Simulation summary

At the PET-OMat-S (machine-learned potential) level, Hf2VMoGa2 in P-4m2 (remark: without LO-TO splitting) shows a maximum zone-center phonon frequency (no LO-TO splitting) of 256 cm⁻¹.